Simulation summary

[HSE06] AlN, pair made of an aluminum monovacancy and germanium replacing aluminum, charge 0, spin 1, about C1 symmetry, nucleus: N with 3 Al at 1.87 Å, 3.47 Å from the atom with the most spin: a_iso(¹⁴N) = 13.9 MHz, ¹⁴N anisotropic hyperfine constant b (A∥ = a + 2b) = 17.8 MHz, C_Q(¹⁴N) = 5.17 MHz, asymmetry parameter η = 0.01, Voronoi spin population of the atom = 0.776 electrons, site-projected net spin of s character (PAW sphere) = 0.020 electrons
[PBEsol on HSE06 geometries] β-Si₃N₄ (space group P6₃/m, no. 176), technetium replacing silicon, charge +2, spin 1/2, about Cs symmetry, nucleus: N with 2 Si at 1.79 Å and 1 Tc at 1.85 Å, 1.85 Å from the atom with the most spin: a_iso(¹⁴N) = 2.98 MHz, ¹⁴N anisotropic hyperfine constant b (A∥ = a + 2b) = 9.55 MHz, C_Q(¹⁴N) = -1.17 MHz, Voronoi spin population of the atom = 0.185 electrons
[r2SCAN on HSE06 geometries] GaN, pair made of lithium replacing gallium and arsenic replacing nitrogen, charge -1, spin 1/2, about C3v symmetry, nucleus: N with 4 Ga at 1.94 to 1.96 Å, 3.46 Å from the atom with the most spin, mean of 3 alike (remark: in a test radical the isotropic part was over 25% off the all-electron value): a_iso(¹⁴N) = 6.58 MHz, ¹⁴N anisotropic hyperfine constant b (A∥ = a + 2b) = 1.86 MHz
[PBEsol on HSE06 geometries] hexagonal BN, pair made of a nitrogen monovacancy and aluminum replacing boron, at the measured lattice, charge 0, spin 1/2, about C2 symmetry, nucleus: N with 3 B at 1.43 to 1.47 Å, 1.43 Å from the atom with the most spin, mean of 2 alike: a_iso(¹⁴N) = 13.4 MHz, ¹⁴N anisotropic hyperfine constant b (A∥ = a + 2b) = 2.12 MHz, C_Q(¹⁴N) = -0.34 MHz, Voronoi spin population of the atom = 0.030 electrons